Calculated properties

Formula; Symmetry; Case; Functional; Result
trigonal SbSeCl; P3m1; isolated sheet, 3-layer slab; HSE12; computed electronic band gap 0.4 eV
cubic Ti3Se; Pm-3n; -; DFT-PBEsol; formation energy -0.5 eV atom⁻¹
hexagonal Ta4AuC3; P63/mmc; B substituting for C (site 2 of 2), B doping level: 5.56%; optB88-vdW; density of states N(E) averaged over approximately E_F ± 0.4 eV 0.385 states/eV per atom
monoclinic Ga3AlSeTe5; Cm; -; r²SCAN+rVV10; volume 30 Å³/atom
rhombohedral HfTeH2; R3m; I substituting for Te, sublattice concentration 1/16; DFT-HSE06; "computed widest DOS gap near the Fermi level E_F 0.805 eV; computed HOMO-LUMO energy gap ΔE_HL 0.000 eV"
tetragonal CaPdAl6; P4/mmm; In substituting for Pd, sublattice concentration 1/4; DFT-HSE06; density of states N(E) averaged over approximately E_F ± 0.4 eV 0.218 states/eV per atom
tetragonal Sc3IrRhSn; I4/mmm; -; SevenNet-0 (machine-learned potential); "Voigt–Reuss–Hill shear modulus 25.96 GPa; Hill Young's modulus E_H 72.52 GPa; maximum zone-centre vibrational frequency of the computational cell 206.8 cm^-1; enthalpy of mixing ΔH_mix from the P4/mmm end members Sc3Ir2Sn and Sc3Rh2Sn -7.753 meV atom⁻¹; Hill-averaged Poisson ratio 0.397; longitudinal wave velocity of the polycrystalline aggregate 4.356 km/s"
orthorhombic Rh2Sb; Pnma; -; r²SCAN+D3(BJ)-ATM; formation energy -0.4 eV atom⁻¹